Simulation summary

Compound, Symmetry, Case, Theory, Remark, Result
FeSn16(BF4)7F28, "Cm, no. 8", -, r2SCAN+rVV10, -, volume per atom 15.3 A^3/atom
Ruddlesden-Popper strontium orthotitanate, "I4/mmm, no. 139", -, "r2SCAN for the defects, against the other code's G0W0 band edges", -, Fermi-level limit for hole doping measured upward from the one-shot GW valence band top 1.15 eV; depth of the n-type pinning level below the G₀W₀ quasiparticle CBM -1.22 eV
Ge3TeSe2, "P3m1, no. 156", -, HSEsol, -, volume per atom 23.6 A^3/atom
Mg6Pt5Cu, "P2/m, no. 10", -, RPBE, -, RPBE-calculated chlorine adsorption energy ΔE_Cl* -1.222 eV
CdInPS, R3m, -, r2SCAN+rVV10, -, formation energy from the elements -0.56 eV/atom
Ta18WGe11, C2, element: W, "a learned potential, harmonic, on a structure that the potential relaxed and DFT didn't", -, "frequency of the softest zone-centre optic mode with a machine-learning interatomic potential (negative when imaginary) 17 cm^-1; ML-potential frequency of the top Gamma-point phonon excluding the LO shift 289 cm^-1; lowest cell-doubling zone-boundary phonon frequency (MLIP, imaginary modes shown as negative) 14 cm^-1; MLIP minimum phonon frequency ω_min (negative if imaginary, otherwise 0) 0 cm^-1; phonon ω_max (MLIP) 290 cm^-1; average phonon frequency from a machine-learning interatomic potential 161 cm^-1"
Mg3MoO6, "R-3, no. 148", -, derived from a search for surface states (r2SCAN), may differ on a face or cut of like energy, semilocal E_g(surface)/E_g(bulk) 75 %
ScTa2C3, Immm, (010) surface, r2SCAN meta-GGA, "on (010), next to C and Ta", r2SCAN E_act for H2_ads dissociation 0.73 eV; r2SCAN H2(g) dissociative chemisorption barrier 0.56 eV; final-state energy for H2 dissociation onto adjacent sites (r2SCAN) 0.32 eV; E_TS for H2 dissociation in r2SCAN 0.56 eV
Sr14Nb6O29, "P1, no. 1", -, HSE06 hybrid DFT, -, formation energy from the elements -2.95 eV/atom
SmHf2N3, "P-3m1, no. 164", -, r2SCAN meta-GGA, 4f moments left out, net magnetization 0.00 Bohr magnetons per atom
Yb3PbO, Pm-3m, (221) surface, r2SCAN meta-GGA, -, surface energy γ 1.12 J m-2
Ba7ScW8O32, "P1, no. 1", -, B3LYP, the magnetic order is undecided, maximum local magnetic moment 0.51 μ_B; magnetization 0.01 T
CaMg2Sc2O6, "Cmcm, no. 63", -, r2SCAN meta-GGA, -, bulk modulus B_0 159 GPa
Ta24W7Ge, "Fm-3m, no. 225", isolated Ge solute atom, r2SCAN meta-GGA, with the Ge on Ta, solution energy E_sol of the solute -0.42 eV; enthalpy of solution of the dopant at saturation 0.86 eV; ΔV per solute atom -2.8 Å³
CuPbAs, "P4/nmm, no. 129", -, r2SCAN meta-GGA, -, volume per atom 21.3 A^3/atom
Y3Co13B2, "P6/mmm, no. 191", -, r2SCAN meta-GGA, -, calculated density 7.60 g/cm³; energy relative to competing phases 52 meV/atom; energy of cohesion 4.95 eV/atom; N(E_F) 0.91 per eV per atom
Ni3Cu7, "C2/m, no. 12", -, r2SCAN+rVV10, -, G 69 GPa; elastic modulus 184 GPa
TbAuCd, "P-62m, no. 189", -, r2SCAN meta-GGA, -, G 26 GPa; elastic modulus 72 GPa
Mg4Te3S, Pmm2, -, "derived from HSE06, and from the study of doping limits (r2SCAN+rVV10, against HSE06's band edges)", -, Fermi energy range ΔE_F between the two doping limits 2.99 eV
LaYO3 (lanthanum yttrium oxide), "Ibca, no. 73", -, r2SCAN meta-GGA, -, G 51 GPa; elastic modulus 136 GPa
Na3GdBr6(001) surface, "P21/c, no. 14", -, r2SCAN+rVV10, -, surface energy γ 0.25 J m-2
Li6Mn2O7, "P-1, no. 2", -, r2SCAN meta-GGA, -, net magnetization 0.00 Bohr magnetons per atom
TiW2O8, "P-3m1, no. 164", "scheme: MBD-FI, parts: layers", the tool for HSE06 with many-body dispersion, -, "E_exf (HSE06, no dispersion) 10.9 meV/Å²"
CuMg5O6(10-1) surface, "C2/m, no. 12", -, r2SCAN+U+rVV10, -, surface energy γ 1.07 J m-2